DFT results

wurtzite Al0.75Sc0.25N with Zr on 6.25% of the cation sites and compensating vacancies on 2.08% of the cation sites, (0001) film at +1% biaxial strain, one quasi-random Al32Sc12Zr3N48 cell; r2SCAN+rVV10 (remark: not checked against measurements); a: 3.308 Å; c lattice parameter: 4.874 Å
TiN(001)/a-HfO2/TiN(001) stack with 5.2 extra O atoms per nm², O atom (bonded to 1 H at 0.97 Å, 1 Ti at 2.20 Å and 2 Hf at 2.33 to 2.35 Å; bonded to the added H; 2.1 Å into the amorphous HfO2 from the electrode's outer plane) at H on O's site (2.6 Å into the amorphous HfO2 from the electrode's outer plane) in a stack; LAK ΔSCF on r2SCAN geometries (remark: atoms' shifts narrowly missed their lab check; one small model of the interface; the stack has a lower, rebuilt form; atoms move off their sites; the oxide's binding energies are probably too high); oxygen 1s photoelectron binding energy Eb below the Fermi level, calibrated to one experimental reference line: 532.04 eV
Ru(cymene)(chd) adsorbed on Ru(0001) precovered with 5.7 NH per nm², 1.59 nm² cell, chd: 1,3-cyclohexadiene, cymene: p-cymene; rev-vdW-DF2; maximum Ru-C bond length within the adsorbate: 2.30 Å; longest C–C bond in the adsorbed species: 1.54 Å
LuNiAl in P-62m, r2SCAN structure; LAK + Boltzmann transport with a constant relaxation time (remark: the same calculation in r2SCAN missed its lab check on Hall coefficients for a constant mean free path; a component's sign depends on the scattering that is assumed; so anisotropic that a polycrystal's value can lie far from the mean); ordinary low-field Hall coefficient RH for B ∥ a at 295 K (negative for electrons): 2.01 ×10⁻¹⁰ m³/C; ordinary weak-field Hall coefficient at 295 K with the field along the c axis (negative for electron-like carriers): 0.057 ×10⁻¹⁰ m³/C; orientationally averaged weak-field ordinary Hall coefficient at 295 K: 1.36 ×10⁻¹⁰ m³/C
W_5/α-cristobalite SiO2(101), F coverage 4.9 per nm², putative global minimum, unreacted with the surface; r2SCAN+rVV10 (remark: this method missed its lab check; a much lower form may have been missed; rests on an intact structure that is metastable against reacting with the surface); energy to remove one atom from the cluster as an isolated adatom: 6.81 eV
dissociation of CH2C(CH)CH2* into CH2C(C)CH2* and H* on N-terminated ε-TaN(10-11); RPBE//rev-vdW-DF2 (remark: not checked against measurements); ΔEr (each adsorbed species calculated separately): -0.29 eV
C2H5 on IrAl(110) with mixed Al/Ir termination, lateral cell area: 1.02 nm²; RPBE//rev-vdW-DF2 (remark: not checked against measurements); ΔEf per adsorbate at 6.8 nm^-2 vs. CH4(g) and H2(g), mean: 2.20 eV; ΔEf per adsorbate at 7.8 nm^-2 vs. CH4(g) and H2(g), mean: 2.40 eV; ΔEf per adsorbate at 8.8 nm^-2 vs. CH4(g) and H2(g), mean: 2.79 eV
hydroxylated m-HfO2(-111) slab with 2.3 singly coordinated and 2.3 bridge-bonded OH groups per nm² of surface, O atom (in CO2; bonded to C, and to Hf of the surface; one of 2 alike) of reacted CO2 (turned into CHO3 (with OH from the slab, on Hf)), at a coverage of 0.76/nm²; PBEsol ΔSCF on r2SCAN+rVV10 geometries (remark: not checked against measurements; other products may be lower); O 1s binding energy shift relative to O bonded to C in gas-phase CO2: -4.07 eV
ZnInGaO4 in R3m, no. 160, Fe atom occupying a Ga lattice site (Fe_Ga), ordered approximant, q = +1 defect with 4 unpaired e⁻, 1E20 defects/cc, free-carrier scattering not included; PBEsol (partly with r2SCAN force constants) + T-matrix and Boltzmann transport (remark: the same calculation in r2SCAN missed its lab check on dopants that give free carriers; the defect's scattering is probably a little low; leaves out scattering by the defect's spin or reorientation; the change in the bonds probably reaches beyond the atoms calculated; the real, disordered material conducts heat much less well); lattice thermal conductivity perpendicular to the c axis at 300 K: 24.4 W/(m·K); lattice thermal conductivity along the c axis at 300 K: 18.2 W/(m·K)
an isolated pair of neutral C and Ca atoms, lowest electronic state found, relative to the separate atoms; scalar-relativistic LDA (remark: not checked against measurements); V(r = 0.35 Å): 806.2 eV; V(r = 0.4 Å): 580.2 eV; V(r = 0.45 Å): 432.4 eV; V(r = 0.5 Å): 330.6 eV; V(r = 0.6 Å): 196.6 eV; V(r = 0.7 Å): 113.3 eV
Cu in Fm-3m, free-standing 1.24 nm thick (111) film, 6 atomic layers, with 9 H atoms/nm² adsorbed in an ordered layer on the top face, 300 K, current along [1-21]; RPBE on rescaled r2SCAN geometries (remark: not checked against measurements); Sharvin conductance per width GSh/W at a Fermi-level offset of -0.2 eV: 13.3 G₀/nm; Sharvin conductance per width GSh/W at a Fermi-level offset of -0.1 eV: 13.8 G₀/nm; Sharvin conductance per width GSh/W at a Fermi-level offset of +0.1 eV: 13.4 G₀/nm; Sharvin conductance per width GSh/W at a Fermi-level offset of +0.2 eV: 13.4 G₀/nm
clean tungsten (110) surface, MoO2Cl2 adsorbed on a full inhibitor layer of 3-hexyne (bound by hexyne → C6H9* + ½ H2; 3.4 per nm²), less one molecule per cell,, slab cell with a surface area of 1.48 nm²; rev-vdW-DF2//r2SCAN+rVV10 (remark: not checked against measurements); molecular adsorption energy, E(surface + molecule) − E(surface) − E(molecule): -4.27 eV
HfZrO4 in Pc, no. 7, W atom occupying a Hf lattice site (W_Hf), total spin moment of 2 μB in the 0 charge state and 3 μB in the -1 charge state; DD-r2SCAN (remark: the host also self-traps holes; such values missed their lab check); FWHM at 0 K of the luminescence from hole capture by a centre of charge -1: 0.48 eV
HF-induced Si–O bond rupture in aqueous solution for the borosilicate glass model Si(OH)3-OB(OH)2, 3 additional explicit water molecules, 1 M etchant, associative mechanism; LC-ωPBE-D3(BJ)/SMD//B3LYP-D4 (remark: this method missed its lab check; in ωB97M-V/SMD it lies below a neighboring minimum, so is no barrier from that side); Gibbs energy ΔG of transition state 2 (transfer of hydrogen) relative to the infinitely separated reactants at 25 °C: 30.2 kJ mol⁻¹; Gibbs energy ΔG of the Si–O bond-breaking transition state TS3 at 25 °C referenced to infinitely separated reactants: 35.4 kJ mol⁻¹
Ga2O3 with an amorphous structure, O atom (bonded to 3 Ga; 3.10 Å from the defect) at interstitial H (charge -1; as a hydroxyl; nearest metals Ga at 2.2 Å, Ga at 2.7 Å, Ga at 3.0 Å, Ga at 3.2 Å and Ga at 3.3 Å); HSE06 on r2SCAN geometries (remark: such values missed their lab check; a learned potential made the glass; metals trap two of the electrons, and in HSE06 such forms are almost never as stable as charge +1; includes a lasting rearrangement of the glass); ¹⁷O C_Q: 6.43 MHz
gas-phase reaction HCHO → CO + H2; transition-state theory on ωB97M-V//PBE0-D3(BJ) with Lindemann falloff (remark: this method missed its lab check on main-group rates); log10 k (s⁻¹) at 300 °C in 100 Pa N2: -20.6
Ti substituting for Co at the Σ11 (113)[1-10] symmetric tilt grain boundary in fluorite CoSi2, boundary loaded with 2.13 solute atoms per nm²; PBEsol + Landauer transport (remark: the same calculation in r2SCAN missed its lab check on pure metals' clean boundaries; the solute changed the boundary's structure; may not be converged); change in specific resistance relative to the clean grain boundary: 0.2 fΩ m²; specific resistance: 2.08 fΩ m²; 1 − T̄ (T̄ = mean electron transmission probability): 62.7 %; conductance per area from the Landauer formula: 0.3021 ×10¹⁵ S/m²
gaseous Ta(NtBu), name: (tert-butylimido)tantalum; CCSD(T)//ωB97X-D3(BJ) (remark: not checked against measurements; spin-contaminated); EA_v: 0.35 eV; adiabatic EA: 0.50 eV; vertical photodetachment energy of the anion: 0.53 eV
bare rutile SnO2(110), ligand transfer O* + SF4 → O-SF3* + F*, which hands F to a top Sn atom (originally bonded to 5 O), 1.29 nm² cell; r2SCAN+rVV10 (remark: not checked against measurements; no saddle was found; sensitive to the slab's thickness); energy barrier from the start of the reaction path: 0.00 eV
Lu3Cu4Ge4 in Immm, no. 71, r2SCAN-optimized geometry with lattice parameters a < b < c; r2SCAN+SOC + Boltzmann transport with a constant mean free path (remark: the same calculation in r2SCAN missed its lab check; a component's sign depends on the scattering that is assumed; so anisotropic that a polycrystal's value can lie far from the mean); ordinary low-field Hall coefficient RH for B ∥ a at 295 K (negative for electrons): 5.10 ×10⁻¹⁰ m³/C; initial slope dρ_H/dB of the ordinary Hall resistivity for B ∥ b at 295 K (negative if electron-like): 4.94 ×10⁻¹⁰ m³/C; ordinary weak-field Hall coefficient at 295 K with the field along the c axis (negative for electron-like carriers): 10.7 ×10⁻¹⁰ m³/C; orientationally averaged weak-field ordinary Hall coefficient at 295 K: 6.90 ×10⁻¹⁰ m³/C
Ti surface vacancy on FeB-structured TiSi(101) with mixed Si–Ti termination, unreconstructed surface, lowest-energy termination; RPBE (remark: the same calculation in r2SCAN missed its lab check on pure metals' adatoms; a lower path may exist); Em∥, migration barrier in the [010] direction: 1.93 eV; diffusion activation energy Q = E_f + Em along [010], stoichiometric crystal at 300 °C: 2.80 eV
pair of neutral Te and Bi atoms in vacuum, vs. Ecm, classical scattering on the repulsive part of V(r), lowest state found; scalar-relativistic r2SCAN (remark: not checked against measurements); transport cross section at 100 eV: 6.25 Å²; transport cross section at 300 eV: 4.08 Å²; transport cross section at 1000 eV: 2.38 Å²; transport cross section at 3000 eV: 1.32 Å²
C2H4 adsorbate on a clean TiN(100) substrate, molecular adsorption, coverage 0.86 nm⁻²; r2SCAN+rVV10; deformation energy of the surface: 0.09 eV; distortion energy of the adsorbate, E_dist,ads: 0.02 eV; adsorbate-surface interaction energy E_int at the adsorbed geometry: -0.65 eV; ΔEc,nl on adsorption (nonlocal dispersion term): -0.23 eV; change in zero-point energy upon adsorption: 0.04 eV; maximum harmonic frequency of the adsorbate: 3225 cm⁻¹
H atom loss from gaseous SiH4 to form SiH3; ωB97M-V//ωB97X-D3(BJ) (remark: not checked against measurements); bond cleavage energy at 0 K: 3.92 eV
C2H2 on the (0001) surface of cobalt; detailed balance with unit sticking on rev-vdW-DF2 (remark: this method missed its lab check on binding energies); log10 of the thermal desorption rate constant k_des in s⁻¹ at 200 °C: -14.0; log10 of the thermal desorption rate constant k_des in s⁻¹ at 300 °C: -8.7; log10 of the thermal desorption rate constant k_des in s⁻¹ at 400 °C: -4.9
In-Ga-Zn oxide (amorphous, 1:1:2 metal atomic ratio), Ga atom (bonded to 4 O; 3.99 Å from the defect) at an O vacancy (charge +2; the missing O was bonded to 1 In, 1 Ga and 2 Zn; nearest metals Zn at 2.4 Å, In at 2.4 Å, Zn at 2.6 Å, Ga at 2.8 Å and Ga at 3.6 Å); r2SCAN (remark: not checked against measurements; a learned potential made the glass; includes a lasting rearrangement of the glass; without the cell's charged background, about 0.2 eV higher per unit of positive charge; with the core hole its sign may differ); initial-state contribution to the Ga 1s binding energy shift from the average over Ga atoms in the defect-free film: 0.04 eV; ΔEB(Ga 1s, initial state) with respect to the same site in the defect-free cell: 0.12 eV
paratellurite (TeO2), Nb atom occupying a Te lattice site (Nb_Te); DD-RSH-CAM (remark: less sure for a partly filled d or f shell; the host's gap may be too wide; this method missed its lab check); (−/+) charge transition level above the VBM: 2.97 eV; (−/+) charge transition level below the CBM: 1.96 eV
wurtzite AlN with 8.33% Li and 8.33% P on the cation sublattice, relaxed lattice parameters and positions (zero stress), one Al40Li4P4N48 SQS, no configurational averaging; PBEsol; static dielectric constant in the c-plane, strain-clamped: 9.36; clamped static relative permittivity along the c axis: 12.02
gas-phase reaction [ZnHMe]2 → 2 ZnHMe; a collision-limit estimate on ωB97M-V//PBE0-D3(BJ) (remark: not checked against measurements); maximum possible log10 k∞ at 200 °C, k∞ in s⁻¹: 12.9
aqueous reaction of water with the SiO2 model cluster SiF3-OSi(OH)2F that breaks the Si–O bond, extra explicit H2O: 3, medium: pure water, mechanism: associative; PBE0-D3(BJ)/SMD//B3LYP-D4 (remark: this method missed its lab check; the change with temperature is unreliable); log10 k (Eyring, per bond, k in s⁻¹, 80 °C, pure water): 8.1; log10 k (Eyring, per bond, k in s⁻¹, 160 °C, pure water): 7.3
B2 CaCd, r2SCAN lattice parameters and atomic positions; HSE06; ρ₀ × λ, isotropic constant electron mean free path: 10.4 ×10⁻¹⁶ Ω m²
gaseous CH2SH, name: sulfanylmethyl radical; binary-encounter-Bethe (BEB) theory on Hartree-Fock orbitals with an ωB97M-V threshold; σ_max (total electron-impact ionization): 6.78 Å²